Simulation summary

rigid-ion Morse (force field) run on alpha-quartz SiO2 (P3121) finished: energy relative to the P6222 structure = -11.91 meV/atom
PET-OMAD-S (machine-learned potential) run on zirconium germanide (ZrGe2) (P4/nmm) finished: energy relative to the P6222 structure = 126.5 meV/atom